Computed values

Within ωB97M-V//ωB97X-D3(BJ), the reaction IrOCl⁺(g) → IrO⁺(g) + Cl(g) (remark: not checked against measurements) is found to have a D(0 K) of 3.29 eV.

An O atom (of a hydroxyl; neighbours Zn at 2.11 Å (which has 4 O), In at 2.22 Å (4 O), In at 2.26 Å (7 O); H at 0.967 Å; 0.97 Å from the defect) at interstitial H (charge -1; as a hydroxyl; nearest metals Ga at 2.4 Å, In at 2.5 Å, In at 2.6 Å, Zn at 2.7 Å and In at 3.0 Å) in amorphous In-Ga-Zn oxide (In:Ga:Zn = 2:1:1) was studied in LAK on r2SCAN geometries (remark: such values missed their lab check; a learned potential made the glass; it may ionize in a larger cell; metals trap two of the electrons, and in HSE06 such forms are almost never as stable as charge +1), where its C_Q(¹⁷O) equals -5.95 MHz and its asymmetry parameter of the nuclear quadrupole interaction equals 0.52.

Within r2SCAN+rVV10, the etch step CH3F(g) → CH3 (on 3 Cu) + F (on 3 Cu) (CH3F breaking its C-F bond) on adsorbate-free Cu(111) (surface area of 0.88 nm² per cell) is found to have a Bader charge of the reacting Cu atom at the transition state of 0.13 e, a Bader charge of the reacting C atom at the transition state of 0.07 e and a Bader charge of the reacting F atom at the transition state of -0.68 e.

Within scalar-relativistic MP2, an isolated pair of neutral I and Os atoms (lowest electronic state found, head-on collision, by centre-of-mass energy) (remark: not checked against measurements; lacks spin-orbit coupling, which matters here) is found to have a minimum internuclear distance at a collision energy of 1 eV of 1.992 Å, a minimum internuclear distance at a collision energy of 3 eV of 1.911 Å, a minimum internuclear distance at a collision energy of 10 eV of 1.750 Å, a minimum internuclear distance at a collision energy of 30 eV of 1.541 Å and a minimum internuclear distance at a collision energy of 100 eV of 1.273 Å.

The reaction Mo(NtBu)2(NMe2)2 → C12H29MoN4* + H* (by C-H scission, with the H going to the surface's N; Mo(NtBu)2(NMe2)2 = bis(tert-butylimido)bis(dimethylamido)molybdenum) on clean TiN (100) facet (A = 1.78 nm² per cell) was studied in r2SCAN+rVV10 (remark: this method missed its lab check on barriers; other bonds change too), where its activation barrier from the adsorbed state equals 1.92 eV and its transition-state energy referenced to the reactants at infinite separation equals -2.46 eV.

SiF$_3$-OH(aq) (unreacted, with the bond to be attacked shown as a dash) was studied in B3LYP-D4/C-PCM, where its Si-O bond distance (bond to the leaving group) equals 1.594 Å.

Within r2SCAN, body-centered cubic elemental mercury (r²SCAN geometry) (remark: the lattice has imaginary phonons at 295 K in one or more functionals) is found to have a Fermi velocity averaged over the Fermi surface of 12.3 ×10⁵ m/s.

Within r2SCAN+rVV10 with PBEsol's Born charges and ε∞, TiO$_2$ in the anatase structure with Ti-site substitution of 4 Sn per 8 f.u. (single SQS, zero stress, space group P2221, ideal anatase axes with a ≤ b, single domain at 0 K and constant strain) (remark: this method missed its lab check) is found to have an effective dielectric constant along the b axis over a ±1 MV/cm field range of 50.5, a change in polarization along b on applying 1 MV/cm of 4.38 μC cm⁻² and a stored energy density at 1 MV/cm along the b axis of 1.95 J/cm³.

an isolated neutral Ar–Mo atom pair (lowest-energy electronic solution found, classical scattering integral over the repulsive part of the pair potential, energy as E$_{CM}$) was studied in scalar-relativistic r2SCAN (remark: not checked against measurements), where its transport cross section at 100 eV equals 4.09 Å², its transport cross section at 300 eV equals 2.45 Å², its transport cross section at 1000 eV equals 1.26 Å² and its transport cross section at 3000 eV equals 0.606 Å².

Within HSE06-D3(BJ)//r2SCAN+rVV10, the reaction S-H* + SiMe3(NMe2) → S-SiMe3* + HNMe2 (first ligand exchange) on zinc-blende ZnS(110), with one H2S for each top Zn, a third of them split into SH and H (A = 1.22 nm² per surface cell) (remark: r2SCAN+rVV10 missed its lab check on barriers; a barrierless path may exist; a higher saddle may lie on the way; a lower path may exist; the reference surface relaxed to a lower form; the saddle covers only a later part of the step) is found to have an E$_a$ (relative to the path's starting point) of 2.88 eV, an apparent barrier referenced to separated reactants of 1.87 eV, a reverse barrier from the adsorbed products of 1.10 eV and a ΔE‡_overall, largest rise from any state to a subsequent one, desorption step included of 2.88 eV.

Within HSE06, interstitial H next to interstitial H in HfO2 (Pca21) (in its lowest form at each charge) (remark: the pair may not be bound; not checked against measurements) is found to have an E(2+/0) - E$_{VBM}$ of 3.83 eV, a rate of change with pressure of E$_T$ − E$_V$ for the (+2/0) level of 4 meV/GPa and a ∂(E$_{CBM}$ − ε(+2/0))/∂P of 5 meV/GPa.

An H atom (neighbours Zn at 1.69 Å (which has 3 O), In at 2.21 Å (5 O); nearest O at 2.69 and 2.71 Å) at an O vacancy holding one H (charge 0; as H on metal; the missing O was bonded to 1 In, 1 Ga and 1 Zn; nearest metals Zn at 1.8 Å, In at 2.4 Å, Ga at 2.8 Å, In at 3.2 Å and Zn at 3.4 Å) in low-density amorphous InGaZnO$_4$ (5.53 g/cm³) was studied in HSE06 on r2SCAN geometries (remark: not checked against measurements; a learned potential made the glass; it may ionize in a larger cell; this form is never the stable one in HSE06), where its ¹H isotropic hyperfine parameter a equals 24.3 MHz, its smallest-magnitude principal value of the ¹H hyperfine tensor equals 22.2 MHz, its principal ¹H hyperfine coupling constant of intermediate magnitude equals 22.6 MHz and its principal value of A(¹H) with the largest magnitude equals 28.0 MHz.

Within PBE0-D3(BJ)//ωB97X-D3(BJ), the gas-phase dissociative electron attachment e⁻ + IrCp2 → IrCp + Cp⁻ (remark: not checked against measurements) is found to have a thermochemical threshold at 0 K of 2.83 eV.

cyclo[CH(SiI$_3$)CHCHCHCH] adsorbed on the Ni-terminated (100) surface of δ-Ni$_2$Si (lattice axes b < a < c) was studied in r2SCAN+rVV10//rev-vdW-DF2 (remark: the same calculation in rev-vdW-DF2 missed its lab check on binding energies), where its harmonic ΔG$_{ads}$ at 200 °C, 10 Pa equals -1.40 eV, its harmonic ΔG$_{ads}$ at 300 °C, 10 Pa equals -1.08 eV and its harmonic ΔG$_{ads}$ at 400 °C, 10 Pa equals -0.76 eV.

Within r2SCAN+rVV10, Ni on Mo's site in free-standing monolayer 2H-MoS2 (remark: not checked against measurements) is found to have an E$_f$ (q = 0, fcc Ni and bcc Mo references) of 4.65 eV.

A surface Si atom (bonded to 3 O, and to O of the adsorbate; 1.6 Å below the adsorbate-free surface's top heavy atom) beside reacted Hf(OMe)4 (split into C3H9HfO3 (on O and Si) and CH3O (on Si)) on dehydrated a-SiO$_2$ (strained, exposed Si sites, 1.4 free OH nm⁻²) (adsorption density 0.69 nm⁻²) was studied in r2SCAN ΔSCF on r2SCAN+rVV10 geometries (remark: its lab check passed, but had no case like this; one small patch, and a learned potential made the glass; the surface is metastable, as it has a lower form; other products may be lower), where its Si 2p3/2 BE (vs. E$_{vac}$ of the adsorbate-free surface, one-point calibration to experiment) equals 109.66 eV, its E$_B$(Si 2p3/2) − E$_B$(substrate Si 2p3/2) equals 0.85 eV, its Si 2p3/2 XPS shift due to initial-state effects, measured from the substrate's own peak equals 0.95 eV and its final-state contribution to the Si 2p3/2 core-level shift relative to the substrate peak equals -0.10 eV.

SiN(C(CH3)(NCH3))(CH3) adsorbed on Ni/Si-terminated NiSi(111) was studied in rev-vdW-DF2 (remark: this method missed its lab check), where its formation energy relative to CH$_4$(g), NH$_3$(g), SiH$_4$(g) and H$_2$(g) equals 1.98 eV.

Within B2GP-PLYP-D3(BJ)//ωB97X-D3(BJ), the gas-phase dissociative electron attachment e⁻ + As(iPr)Cl2 → AsCl2⁻ + iPr (remark: not checked against measurements; a ground state's spin is unsure) is found to have a thermochemical threshold at 0 K of 0.79 eV.

Within r2SCAN+rVV10, atomic O adsorbed on bare cubic TaN(100), distorted (0.65/nm² coverage) (remark: a lower magnetic state wasn't used; distant slab atoms move, so it may depend on the cell's size; the thin slab distorts; the surface is metastable, as it has a lower form; a bond of the surface opens) is found to have an energy cost of deforming the surface to its adsorbed geometry of 1.49 eV, an adsorbate-surface interaction energy relative to the deformed fragments of -8.68 eV, a change in nonlocal dispersion energy on adsorption of 0.06 eV, an adsorption ΔZPE of 0.08 eV and a highest adsorbate harmonic frequency of 626 cm^-1.

alpha-tantalum hemicarbide (r²SCAN geometry) was studied in r2SCAN + Boltzmann transport with a constant mean free path (remark: not checked against measurements), where its orbital magnetoresistance with the field perpendicular to the current (three-axis average, field × mean free path = 100 T nm) equals 1.8 %, its orbital magnetoresistance with the field perpendicular to the current (three-axis average, field × mean free path = 1000 T nm) equals 75 %, its orbital LMR at B × MFP = 100 T nm (mean of three axes) equals 1.2 % and its orbital LMR at B × MFP = 1000 T nm (mean of three axes) equals 41 %.

The reaction Zn(py)2* + 2 F* → Zn vacancy + ZnF2(py)2(g) (py = pyridine) at a top Zn atom (originally bonded to 5 F) on ZnF$_2$ surface with (110) orientation (surface area of 1.65 nm² per cell) was studied in RPBE//r2SCAN+rVV10 (remark: not checked against measurements; a state may be metastable), where its energy required for desorption of the etch product equals 1.08 eV.

Within DD-PBE0 on r2SCAN geometries, an extra Al atom in amorphous Ga2O3 (charge +1, mean over cells) (remark: not checked against measurements; a learned potential made the glass; charge or spin leaves the guest in some cells; an electronic state is unsure; a lower path may be missing) is found to have an E$_m$ for migration 10 Å away from the lowest-energy site of 3.76 eV.

Within ωB97X-D3(BJ), gaseous Ni(PF3)⁻ (doublet, anion of: (trifluorophosphine)nickel) is found to have a stockholder (Hirshfeld) charge on Ni of -0.64 e, a q$_{Hirshfeld}$(PF3) of -0.36 e, a Hirshfeld spin population on the Ni atom of 0.96 and a Hirshfeld spin population on the trifluorophosphine ligand of 0.04.

An O atom (bonded to 2 In, 1 Ga and 1 Zn; 3.13 Å from the defect) at an O vacancy (charge +2; the missing O was bonded to 1 In and 2 Ga; nearest metals In at 1.8 Å, Ga at 2.1 Å, Ga at 2.9 Å, Zn at 3.2 Å and Ga at 3.3 Å) in amorphous 1:2:1 indium-gallium-zinc oxide was studied in r2SCAN (remark: such values missed their lab check; a learned potential made the glass), where its C_Q(¹⁷O) equals 2.23 MHz and its asymmetry parameter of the nuclear quadrupole interaction equals 0.52.